First-principles data

Task: estimate the CCSD(T)//ωB97X-D3(BJ) result for the gas-phase dissociative ionization e⁻ + SiCl2(NEtMe) → SiCl2 + NEtMe⁺ (rearranged) + 2 e⁻ (remark: not checked against measurements).
Answer: thermochemical threshold energy at 0 K 7.50 eV

Q: What does vdW-DF2 give for PH₃ adsorbed on TiN(111) with a full monolayer of O at the next N lattice sites and 1/3 ML H bonded to the O (adsorbed as the whole molecule, 1.08 per square nanometre) (remark: not checked against measurements; an idealized termination)?
A: The adsorption energy (negative if bound) is -0.33 eV.

Task: estimate the r2SCAN ΔSCF result for an In atom (neighbours O at 2.13, 2.15, 2.16 and 2.17 Å; H at 1.82 Å; nearest metal In at 3.17 Å; 1.82 Å from the defect) at an O vacancy holding one H (charge -1; as H on metal; the missing O was bonded to 3 In; nearest metals In at 2.1 Å, In at 2.2 Å, In at 2.3 Å, In at 2.6 Å and In at 3.6 Å) in amorphous In-Ga-Zn-O (In:Ga:Zn = 10:1:1) (remark: not checked against measurements; a learned potential made the glass; it may ionize in a larger cell; metals trap two of the electrons, and in HSE06 such forms are almost never as stable as charge +1; without the cell's charged background, about 0.2 eV higher per unit of positive charge).
Answer: core-level In 3d binding-energy shift (relative to its element's mean in the defect-free film) 0.37 eV

Task: estimate the GGA-PBEsol result for a 5-atom Ni cluster on a free monolayer of MoS2, with one top S in 16 missing (lowest form found, unreacted with the surface) (remark: the same calculation in r2SCAN+rVV10 missed its lab check; rests on an intact structure that is metastable against reacting with the surface).
Answer: energy per atom relative to the bulk metal 1.00 eV and binding energy per atom against free atoms (positive if bound) 4.46 eV

Task: estimate the rev-vdW-DF2 result for Cl adatom on Ir(111) (remark: this method missed its lab check).
Answer: adsorption energy (negative if bound) -3.22 eV and formation energy (against HCl(g) and H2(g)) -0.94 eV

Q: What does r2SCAN on HSE06 geometries give for substitutional Fe on the Si site (Fe_Si) in α-quartz SiO₂ in P3₂21 (charge -1, spin 5/2, about C2 symmetry, nucleus: O with 2 Si at 1.60 to 1.63 Å, 4.03 Å from the atom with the most spin, mean of 2 alike) (remark: in a test radical the isotropic part was over 25% off the all-electron value)?
A: The isotropic ¹⁷O hyperfine coupling a is -0.41 MHz and the axial ¹⁷O hyperfine coupling b (A∥ = a + 2b) is -0.22 MHz.

Q: What does B2GP-PLYP-D3(BJ)//ωB97X-D3(BJ) give for the gas-phase dissociative ionization e⁻ + BCl3(OMe2) → BCl2(OMe2) + Cl⁺ + 2 e⁻ (remark: not checked against measurements)?
A: The thermochemical threshold energy at 0 K is 17.75 eV.

Q: What does r2SCAN ΔSCF on r2SCAN+rVV10 geometries give for an O atom (in OH; bonded to H, and to 3 Mo of the surface) of reacted H2O (split into OH (on Mo) and H (on Mo)) on bare Mo(110) slab (0.89 nm⁻² coverage) (remark: other products may be lower)?
A: The core-level O 1s binding energy (from the Fermi level, calibrated to one measured line) is 532.39 eV.

Q: What does r²SCAN give for substitutional As on the O site (As_O) in β-Ga₂O₃ in C2/m (charge +1, on the O site with 3 Ga at 1.84 to 1.94 Å, atom: As with 1 O at 1.94 Å and 3 Ga at 2.28 to 2.29 Å, part of the defect)?
A: The Bader charge of As (ground state) is -0.01 e.

Task: estimate the scalar-relativistic r2SCAN result for an isolated neutral N–Cr atom pair (lowest state found, impact parameter b = 0, vs. E_cm) (remark: not checked against measurements).
Answer: distance of closest approach (at 1000 eV) 0.3501 Å and distance of closest approach (at 3000 eV) 0.2166 Å

Task: estimate the HSE result for substitutional Be on the Si site (Be_Si) in 3C-SiC (remark: a further charge may be stable).
Answer: highest stable charge 0.00 e and lowest stable charge -2 e

Q: What does ωB97M-V//r2SCAN+rVV10 give for the reaction O-H* + WOCl4 → O-WOCl3* + HCl on a-Al₂O₃ (7.2 OH/nm²) (1.11 nm² supercell) (remark: r2SCAN+rVV10 missed its lab check on barriers; a higher saddle may lie on the way; one patch of a glass that a learned potential made; other bonds change too; the slab has a lower form)?
A: The transition-state energy (relative to the separated reactants) is -1.36 eV.

Task: estimate the harmonic transition-state theory on rev-vdW-DF2 result for the surface reaction SiF₄_ads → SiF₃_ads + F_ads on single-crystal Ru(0001) (remark: this method missed its lab check on barriers; DFT didn't follow the whole path).
Answer: log10 of the forward rate constant in s⁻¹ (200 °C) 5.4, log10 of the forward rate constant in s⁻¹ (300 °C) 6.6, log10 of the forward rate constant in s⁻¹ (400 °C) 7.4, log10 of the backward rate constant in s⁻¹ (300 °C, per site at unit coverages) 6.9 and log10 of the reaction probability per collision from the gas (300 °C) -6.7

Q: What does ωB97X-D3(BJ) give for the reactant complex of the gas-phase abstraction Ru(cymene)(chd) + H → Ru(cyclo[C(CH(CH2)(CH3))CHCHC(CH3)CHCH])(chd) + H2 (doublet; chd: 1,3-cyclohexadiene, cymene: p-cymene)?
A: The entropy at 298 K and 1 bar relative to the separated reactants is -99.0 J/(mol K), the Ru-H distance (additional bond between the two reactants) is 1.62 Å, the Ru-H Mayer bond order (additional bond between the two reactants) is 0.84, the total Hirshfeld charge on the first reactant's atoms is 0.10 e and the net spin population on the first reactant's atoms is 0.91.

Q: What does ωB97M-V//ωB97X-D3(BJ) give for H atom elimination from CH₂BrI upon gas-phase electron capture to leave the CHBrI⁻ anion (remark: not checked against measurements)?
A: The thermochemical threshold energy at 0 K is 2.32 eV.

Q: What does a collision-limit estimate on PBE0-D3(BJ) give for the gas-phase reaction Mo(MeCp)(CO)2(NO) → Mo(CO)2(NO) + MeCp (remark: not checked against measurements)?
A: The log10 of an upper bound on the high-pressure rate constant in s⁻¹ (200 °C) is -31.5, the log10 of an upper bound on the high-pressure rate constant in s⁻¹ (300 °C) is -22.3 and the log10 of an upper bound on the high-pressure rate constant in s⁻¹ (400 °C) is -15.9.